## amorphous In-Ga mixed oxide with a molar In-to-Ga ratio of 3:1, O atom (bonded to 4 In; to 3 In without the defect; 2.60 Å from the defect) at interstitial H (charge -1; as H on metal; nearest metals In at 1.8 Å, In at 2.0 Å, Ga at 2.8 Å, In at 3.0 Å and Ga at 3.7 Å)
r²SCAN results
remark: not checked against measurements; a learned potential made the glass; usually not the lowest form at this charge; without the cell's charged background, about 0.2 eV higher per unit of positive charge; with the core hole its sign may differ
ΔE_B(O 1s, initial state) with respect to the pristine-film O average: 0.04 eV
O 1s binding energy shift in the initial-state approximation, relative to the same atom without the defect: -0.11 eV

## a-InGaZnO₄ model prepared by cooling at 3 K/ps, O atom (neighbours Ga at 1.94 Å (which has 5 O), Ga at 1.99 Å (5 O), In at 2.24 Å (5 O), In at 2.30 Å (6 O); 1.74 Å from the defect) at an O vacancy (charge +2; the missing O was bonded to 3 Ga; nearest metals Ga at 1.7 Å, Ga at 2.1 Å, Ga at 2.7 Å, Ga at 2.7 Å and In at 3.3 Å)
r²SCAN results
remark: not checked against measurements; a learned potential made the glass; includes a lasting rearrangement of the glass; without the cell's charged background, about 0.2 eV higher per unit of positive charge; with the core hole its sign may differ
ΔE_B(O 1s, initial state) with respect to the pristine-film O average: 0.13 eV
O 1s binding energy shift in the initial-state approximation, relative to the same atom without the defect: 0.61 eV

## amorphous phase of In-Ga-Zn-O with 4:1:1 cation stoichiometry, O atom (bonded to 2 In and 2 Zn; 3.32 Å from the defect) at an O vacancy (charge +2; the missing O was bonded to 3 In and 1 Ga; nearest metals In at 2.2 Å, In at 2.4 Å, Ga at 2.6 Å, In at 2.8 Å and In at 3.8 Å)
r²SCAN results
remark: not checked against measurements; a learned potential made the glass; without the cell's charged background, about 0.2 eV higher per unit of positive charge; with the core hole its sign may differ
ΔE_B(O 1s, initial state) with respect to the pristine-film O average: 0.21 eV
O 1s binding energy shift in the initial-state approximation, relative to the same atom without the defect: 0.17 eV

## amorphous In-Ga-Zn oxide (In:Ga:Zn = 1:2:1), O atom (bonded to 1 In, 1 Ga and 1 Zn; to 2 In, 1 Ga and 1 Zn without the defect; 3.75 Å from the defect) at an O vacancy (charge 0; the missing O was bonded to 1 In and 2 Ga; nearest metals In at 1.6 Å, Ga at 1.7 Å, Ga at 2.9 Å, In at 3.1 Å and Zn at 3.4 Å)
r²SCAN results
remark: not checked against measurements; a learned potential made the glass; includes a lasting rearrangement of the glass; with the core hole its sign may differ
ΔE_B(O 1s, initial state) with respect to the pristine-film O average: -0.16 eV
O 1s binding energy shift in the initial-state approximation, relative to the same atom without the defect: -0.15 eV